Calculated properties

According to r²SCAN on r²SCAN+rVV10 geometries, a surface Hf atom (bonded to 6 O, and to S of the adsorbate; 3.3 Å below the adsorbate-free surface's top heavy atom) beside intact adsorbed MeSH on a-HfO2 functionalized with OH at 6.7 groups/nm² (θ = 0.84 nm⁻²) (remark: one small patch, and a learned potential made the glass) has an initial-state Bader charge of Hf (no core hole) of 2.60 e and a Bader charge of Hf with the core hole (hole charge included) of 2.72 e.
According to ωB97M-V//ωB97X-D3(BJ), gaseous ZnClBr (name: bromochlorozinc) has an ionization energy without geometry relaxation of 11.04 eV.
At the PBE0-D3(BJ)//ωB97X-D3(BJ) level, the dissociative attachment process e + NiCl2 → Cl + NiCl⁻ in the gas phase (remark: not checked against measurements; a ground state's spin is unsure) shows a 0 K thermochemical limit for the reaction of 2.46 eV.
At the B2GP-PLYP-D3(BJ)//ωB97X-D3(BJ) level, the gas-phase ion-pair formation e⁻ + ZrCp(OH)2 → Zr(OH)2⁺ + Cp⁻ + e⁻ (remark: not checked against measurements) shows a 0 K thermochemical limit for the reaction of 9.03 eV.
According to HSE06 on r²SCAN geometries, an O atom (neighbours Ga at 1.84 Å (which has 4 O), Ga at 1.87 Å (3 O), Zn at 2.00 Å (4 O); 2.95 Å from the defect) at an O vacancy (charge +1; the missing O was bonded to 2 Ga and 2 Zn; nearest metals Zn at 1.4 Å, Ga at 1.8 Å, Zn at 2.3 Å, Ga at 2.3 Å and Ga at 3.4 Å) in amorphous In-Ga-Zn oxide (In:Ga:Zn = 1:3:2) (remark: not checked against measurements; a learned potential made the glass; this form is never the stable one in HSE06) has an isotropic component of the ¹⁷O hyperfine tensor of -46.3 MHz, a ¹⁷O hyperfine coupling A_xx (smallest-magnitude principal value) of -35.7 MHz, an intermediate-magnitude ¹⁷O A-tensor principal component of -36.1 MHz and a ¹⁷O hyperfine tensor eigenvalue of greatest magnitude of -67.2 MHz.
According to DD-PBE0, an O vacancy in amorphous In-Ga-Zn oxide (In:Ga:Zn = 3:1:2) (168-atom sample no. 2) (remark: a learned potential made the glass; not checked against measurements) has a trap depth below E_C of the (+2/0) level, with the energetically preferred site taken for each charge of -0.04 eV.
According to transition-state theory on r²SCAN+rVV10, the reaction Hf(NMe2)4 → C8H23HfN4* + H* (by C-H scission; Hf(NMe2)4 = tetrakis(dimethylamido)hafnium) on native-oxide model for ruthenium consisting of a disordered RuO2 layer on Ru(0001) with 3.8 OH per square nanometre (surface cell area 1.57 nm², p = 10 Pa) (remark: this method missed its lab check on sticking probabilities; a structure isn't fully relaxed; includes a change of the surface's moments; includes a rearrangement of the surface; one patch of a glass that a learned potential made; with estimated vibrations) has a base-10 logarithm of the Arrhenius A factor for reaction from the adsorbed precursor state in s⁻¹ at 250 °C of 13.6 and a log10 k_fwd (k_fwd in s⁻¹, adsorbed reactant) at 250 °C of 4.3.
At the ωB97M-V//ωB97X-D3(BJ) level, the gas-phase oxidative addition Ir(MeCp) + Si2H6 → Ir(MeCp)(SiH3)2 (remark: this method missed its lab check on transition metals' reaction enthalpies; strong spin-orbit coupling is left out) shows a Δ_rH(298 K) of -355.7 kJ/mol, a ΔG of reaction at 100 °C and 1 bar of -288.5 kJ/mol, a ΔG of reaction at 200 °C and 1 bar of -269.8 kJ/mol, a ΔG of reaction at 300 °C and 1 bar of -251.1 kJ/mol and a ΔG of reaction at 400 °C and 1 bar of -232.5 kJ/mol.
According to r²SCAN+rVV10, the reaction Si-CH3 + H2S → Si-SH + CH4 of one molecule with one Si-CH3 bond in amorphous carbon-doped silicon oxide (SiCOH) with a methyl/Si molar ratio of two thirds (represented by Si27C18O45H54) (scission of a representative 1.85 Å bond, with 3 O and 1 C around the attacked silicon and 3 H and 1 Si around the leaving carbon, whose other bonds lie 108°, 112° and 113° from it) (remark: barely checked against measurements; the glass is a bond-switching model; probably about 0.2 eV too low, to judge by coupled cluster on molecules) has an energy of the transition state with respect to the separated reactants (free molecule and glass) of 2.30 eV and an activation energy relative to the molecule's lowest-energy state next to the bond of 2.61 eV.
At the ωB97M-V//ωB97X-D3(BJ) level, gaseous Mo(C6H6)(CO) (name: (benzene)(carbonyl)molybdenum) shows a Mo 4d contribution to the hole orbital after ionisation without geometry relaxation of 80 %, a C 2p contribution to the hole orbital after ionisation without geometry relaxation of 12 % and a hole-orbital RMS radius (vertical ionisation) of 1.6 Å.
At the ωB97M-V//PBE0-D3(BJ) level, the gas-phase reaction Se(NEtMe)2 → SeH(NEtMe) + MeN=CHMe (remark: not checked against measurements) shows a single-step enthalpy barrier at 298 K of 203.4 kJ/mol, a one-step free-energy barrier, ΔG‡, at T = 298 K and p = 1 bar of 203 kJ/mol, a one-step free-energy barrier, ΔG‡, at T = 500 K and p = 1 bar of 202 kJ/mol and a one-step free-energy barrier, ΔG‡, at T = 700 K and p = 1 bar of 202 kJ/mol.
According to r²SCAN + T-matrix and Boltzmann transport, interstitial W in C (space group Fd-3m) (neutral, 1e20 defects/cm³) (remark: this method missed its lab check) has a lattice thermal conductivity reduction at 300 K of 86 % and an additional thermal resistivity at 300 K of 2.6 m K/kW.
At the DFT (LDA) level, the antipolar Pbca phase of Hf0.5Zr0.5O2 with La substituted on 6.25% of the cation sites and 1.56% of the O sites vacant for charge compensation (coherent with the (111) plane of the polar phase at -2% biaxial strain, in its own most stable orientation, one SQS supercell (Hf15Zr15La2O63)) (remark: not checked against measurements) shows an energy difference from the polar Pca2_1 film, E − E_film(Pca2_1) of -6.2 meV per formula unit.
At the r²SCAN+rVV10 level, aluminum-doped Hf0.5Zr0.5O2 in the polar Pca2_1 phase, Al on 6.25% of cation sites with compensating V_O on 1.56% of O sites ((001) film, ε_xx = ε_yy = -2%, single SQS cell (Hf15Zr15Al2O63)) shows an effective coordination number of O of 3.3 and an average length of bonds to O of 2.102 Å.
According to rev-vdW-DF2, atomic Ni adsorbed on Al/Ni-terminated NiAl(110) precovered with 6.4 O per nm² (supercell area of 0.94 nm²) (remark: the search may have missed a lower arrangement of the layer) has a q_Bader(ads) of -0.61 e, a work function shift upon adsorption of -0.31 eV and a highest harmonic wavenumber of the adsorbate of 202 cm⁻¹.
According to DFT (LDA), tetragonal (P42/nmc) ZrO2 with La on 12.5% of the cation sites and compensating vacancies on 3.12% of the O sites, with the dopants filling adjacent cation planes in turn, normal to the polar phase's a axis (fully relaxed Zr28La4O62 supercell) (remark: not checked against measurements; the tetragonal cell is distorted, and is tetragonal only on average) has a pseudocubic lattice parameter, shortest axis of 5.094 Å, a middle pseudocubic lattice parameter of 5.136 Å and a largest pseudocubic lattice parameter of 5.148 Å.